Computed values

A Zn atom (neighbours O at 1.94, 1.94, 2.02 and 2.13 Å; H at 1.73 Å; nearest metal Zn at 2.66 Å; 1.73 Å from the defect) at interstitial H (charge 0; as H on metal; nearest metals Zn at 1.7 Å, In at 2.7 Å, In at 2.7 Å, In at 2.8 Å and In at 3.0 Å) in amorphous 4:1:1 indium-gallium-zinc oxide was studied in LAK on r2SCAN geometries (remark: a learned potential made the glass; the isotropic part lacks core polarization; this form is never the stable one in HSE06), where its A_iso(⁶⁷Zn) equals -79.7 MHz, its principal ⁶⁷Zn hyperfine coupling constant of smallest magnitude equals -64.9 MHz, its ⁶⁷Zn HFC tensor principal value of intermediate magnitude equals -75.8 MHz and its principal value of A(⁶⁷Zn) with the largest magnitude equals -98.4 MHz.